crystal & space group & system & functional & remark & result \\
\hline
r-BN & R3m, No. 160 & neutral boron self-interstitial (B_i), 50 atoms per supercell & rVV10 & - & net spin moment of the cell 1 μB; largest spin moment on one atom 0.153 μB \\
Ba2SiSe4 & Ama2 & neutral Ba vacancy (8-fold site), 28-atom cell & r²SCAN & doubtful: the moment doesn't fit the electron count, so bands are partly filled on this k-mesh & net spin moment of the cell 1.498 μB; largest spin moment on one atom 0.361 μB \\
SrUO4 & R-3m & N substituting for O (10-fold site), 1 in 16 & rev-vdW-DF2+U+SOC & - & net spin moment of the cell 0.932 μB; largest spin moment on one atom 0.463 μB; largest orbital moment on one atom, in size 0.028 μB \\
α-NiMoO4 & - & gallium dopant on a nickel site (GaNi) (site 1 of 2), 1 of 4 replaced & PBEsol+U & - & net spin moment of the cell 5 μB; largest spin moment on one atom 1.630 μB \\
Ag1 As1 Ca1 O4 & I-4, No. 82 & neutral interstitial fluorine atom (F_i), 28 atoms per supercell & r²SCAN & - & net spin moment of the cell 1 μB; largest spin moment on one atom 0.440 μB \\
Bi2 Fe4 O9 & Pbam, No. 55 & fluorine dopant on an oxygen site (FO) (site 3 of 4), 1 of 18 replaced & vdW-DF2 & not the ground state & net spin moment of the cell 27 μB; largest spin moment on one atom 3.847 μB \\
Ba3 O9 Sr1 Ta2 & P63/m, No. 176 & nitrogen dopant on an oxygen site (NO) (5-fold site), 1 of 18 replaced & WC & - & net spin moment of the cell 1 μB; largest spin moment on one atom 0.662 μB \\
cubic BAs & F-43m, No. 216 & manganese dopant on a boron site (MnB), 1 of 27 replaced & GGA-PBEsol & doubtful: the moment doesn't fit the electron count, so bands are partly filled on this k-mesh & net spin moment of the cell 3.852 μB; largest spin moment on one atom 3.088 μB \\
Ge2 Mn1 Te4 & R-3m, No. 166 & bismuth dopant on a manganese site (BiMn), 1 of 4 replaced & HSE & - & net spin moment of the cell 11.62 μB; largest spin moment on one atom 4.363 μB \\
Ca1 Cl1 Fe1 O2 & C2/m, No. 12 & neutral calcium-on-iron antisite (CaFe), 30 atoms per supercell & r2SCAN+rVV10 & not the ground state & net spin moment of the cell 24 μB; largest spin moment on one atom 3.923 μB \\
Mg1 O3 Zn2 & P3m1, No. 156 & silver dopant on a zinc site (AgZn) (site 4 of 4), 1 of 16 replaced & r²SCAN & - & net spin moment of the cell 1 μB; largest spin moment on one atom 0.272 μB \\
MgMnTeO6 & P312 & neutral Mn interstitial, 27-atom cell & PBEsol+SOC & not the ground state & net spin moment of the cell 9.993 μB; largest spin moment on one atom 2.572 μB; largest orbital moment on one atom, in size 0.021 μB \\
F2 Ra2 Te1 & I4/mmm, No. 139 & arsenic dopant on a tellurium site (AsTe), 1 of 5 replaced & r2SCAN+D3(BJ)-ATM & - & net spin moment of the cell 1 μB; largest spin moment on one atom 0.674 μB \\
orthorhombic BaSi2 & Pnma, No. 62 & rhenium dopant on a silicon site (ReSi) (site 2 of 3), 1 of 16 replaced & EV93 & doubtful: the moment doesn't fit the electron count, so bands are partly filled on this k-mesh & net spin moment of the cell 1.383 μB; largest spin moment on one atom 0.956 μB \\
La5 N1 O2 S4 & P-1, No. 2 & silicon dopant on a nitrogen site (SiN), 1 of 4 replaced & r²SCAN & - & net spin moment of the cell 1 μB; largest spin moment on one atom 0.391 μB \\
Al4 Ge1 N6 Zn1 & Cm, No. 8 & carbon dopant on a nitrogen site (CN) (site 4 of 4), 1 of 18 replaced & rVV10 & - & net spin moment of the cell 0.998 μB; largest spin moment on one atom 0.293 μB \\
hcp Fe & P63/mmc & Zr substituting for Fe, 1 in 36 & GGA-PBEsol & doubtful: the cells may be in different spin or electronic states, so their differences needn't come from the stated change & net spin moment of the cell 1.466 μB \\
Al2 Mg1 Se4 & P-42m, No. 111 & neutral magnesium vacancy (VMg), 28 atoms per supercell & TASK & - & net spin moment of the cell 2 μB; largest spin moment on one atom 0.228 μB \\
CaI2 & R-3m & Se substituting for I, 1 in 24 & r2SCAN+D3(BJ) & - & net spin moment of the cell 1 μB \\
Cu1 K1 S1 & P63/mmc, No. 194 & neutral potassium vacancy (VK), 24 atoms per supercell & HSE & doubtful & net spin moment of the cell 1 μB \\
Ba3MnSb2O9 & P-3m1 & Bi substituting for Sb, 1 in 4 & HSE & - & net spin moment of the cell 8 μB; largest spin moment on one atom 4.527 μB \\
Bi1 I1 O2 Ra1 & C2/c, No. 15 & fluorine dopant on an oxygen site (FO), 1 of 12 replaced & r²SCAN & - & net spin moment of the cell 1 μB; largest spin moment on one atom 0.138 μB \\
brownmillerite Ca2Al2O5 & - & zirconium dopant on a calcium site (ZrCa), 1 of 8 replaced & BEEF-vdW & - & net spin moment of the cell 1.999 μB; largest spin moment on one atom 0.963 μB \\
N2 Ra1 Th1 & P63/mmc, No. 194 & neutral radium vacancy (VRa), 32 atoms per supercell & GGA-PBEsol & doubtful: the moment doesn't fit the electron count, so bands are partly filled on this k-mesh & net spin moment of the cell 1.252 μB; largest spin moment on one atom 0.095 μB \\
MgCdSeTe & R3m & Bi substituting for Cd, 1 in 16 & TM & doubtful: the moment doesn't fit the electron count, so bands are partly filled on this k-mesh & net spin moment of the cell 0.750 μB; largest spin moment on one atom 0.190 μB \\
InSiTe3 & P-31m & Co substituting for Te, 1 in 18 & LDA & - & net spin moment of the cell 0.982 μB; largest spin moment on one atom 1.025 μB \\
Cd2 Mg1 Se4 Zn1 & P-42m, No. 111 & neutral zinc vacancy (VZn), 32 atoms per supercell & r²SCAN & doubtful: the moment doesn't fit the electron count, so bands are partly filled on this k-mesh & net spin moment of the cell 0.889 μB; largest spin moment on one atom 0.114 μB \\
Li1 O6 Pb2 Sc1 & R3, No. 146 & indium dopant on a lead site (InPb) (site 1 of 2), 25% In-doped & GGA-PBEsol & - & net spin moment of the cell 1 μB; largest spin moment on one atom 0.241 μB \\
Al1 Ga3 N4 & R3m, No. 160 & neutral gallium vacancy (VGa) (site 2 of 3), 32 atoms per supercell & LDA & doubtful: the moment doesn't fit the electron count, so bands are partly filled on this k-mesh & net spin moment of the cell 1.901 μB; largest spin moment on one atom 0.246 μB \\
Sr1 Te4 Y2 & P2/m, No. 10 & neutral yttrium vacancy (VY) (site 1 of 2), 28 atoms per supercell & GGA-PBEsol & doubtful & net spin moment of the cell 1 μB; largest spin moment on one atom 0.078 μB \\
Ba3ScFe2O9 & P-3m1 & neutral Ba vacancy (site 1 of 2), 30-atom cell & HSE12s & - & net spin moment of the cell 18 μB; largest spin moment on one atom 3.857 μB \\
As4 In5 Sb1 & Cm, No. 8 & neutral indium vacancy (VIn) (next to 4 As), 30 atoms per supercell & r2SCAN+D3(BJ)-ATM & doubtful & net spin moment of the cell 0.336 μB; largest spin moment on one atom 0.067 μB \\